First-principles data

- tetragonal VGeO₄ (#82): DFT-PBEsol ΔH_f -1.91 eV atom⁻¹
- RuAuNi4Si6 (Pmm2): hybrid DFT (HSE06) ΔH_f -0.37 eV atom⁻¹
- orthorhombic ordered Ga₀.₈Al₀.₂As₀.₂Sb₀.₈ (#44): DFT (LDA) (remark: doubtful: it includes the strain energy of another functional's geometry) ΔH_f -0.15 eV atom⁻¹
- trigonal NbZrCAs (#164), P3̄m1 ordering, 15% unlike pairs: PET-MAD-S 1.6 (machine-learned potential) ΔH_f -0.99 eV atom⁻¹